DFT results

crystal & space group & case & method & remark & result \\
\hline
FeSnO3F & Amm2, orthorhombic & - & r²SCAN+U & - & average volume per atom 11.7 A^3/atom \\
TaNb2VIr4Ge4 & I-42m, tetragonal & - & DFT (r2SCAN) & - & computed smallest direct band-gap energy E_g,dir 0.90 eV \\
vacancy-ordered double perovskite Cs2SnI6 & - & - & r²SCAN+rVV10 & - & density ρ 4.86 g/cm3; signed distance to the hull of all other phases (positive above) -34 meV atom⁻¹; atomization energy per atom 2.61 eV per atom \\
Po2Te & P-3m1, trigonal & - & DFT (r2SCAN) & - & formation energy from the elements 0.00 eV per atom \\
Fe6Si2B & P-62m & - & DFT (r2SCAN) & - & magnetic moment per atom 1.48 μ_B/atom \\
InSb3S6 & C2/m & - & r²SCAN+rVV10 & - & lowest zone-center optical phonon frequency 20 cm^-1; ω_max(Γ) with LO–TO splitting 287 cm^-1; mean polar phonon frequency 81 cm^-1 \\
SrScGe (strontium scandium germanide) & P4/nmm, tetragonal & - & DFT (r2SCAN) & the magnetic order is undecided & magnetic moment per atom 0.33 μ_B/atom \\
CaSnN2 (calcium tin nitride) & R-3m, rhombohedral & - & r²SCAN+rVV10 & - & formation energy from the elements -0.70 eV per atom \\
Rb2LiFeF6 (rubidium lithium iron fluoride) & Fm-3m, cubic & (110) surface plane & DFT (r2SCAN) & - & specific surface energy 0.44 J m⁻² \\
Ag2PdWS4 (silver palladium tungsten sulfide) & P-42m, tetragonal & - & hybrid DFT (HSE06) & - & average volume per atom 26.4 A^3/atom \\
Sc2B2S (11-22) surface & P-6m2, hexagonal & - & DFT (r2SCAN) & - & specific surface energy 1.71 J m⁻² \\
HgMo3S6 (mercury molybdenum sulfide) & P6_322, hexagonal & - & r²SCAN+rVV10 & - & G 20 GPa; Young's modulus (Y) 49 GPa \\
CsTl4Al5HfGe4O20 & P-4 & - & hybrid DFT (HSE06) & - & average volume per atom 19.3 A^3/atom \\
SrPd2Sn intermetallic & R-3m, rhombohedral & - & DFT-PBEsol & - & magnetic moment per atom 0.00 μ_B/atom \\
SrCaIn4Sb2As2 & P21/m & (10-1) surface & r²SCAN+rVV10 & - & specific surface energy 0.62 J m⁻² \\
RbSr2BiO5 (rubidium strontium bismuth oxide) & Immm, orthorhombic & - & DFT (r2SCAN) & - & formation energy from the elements -2.11 eV per atom \\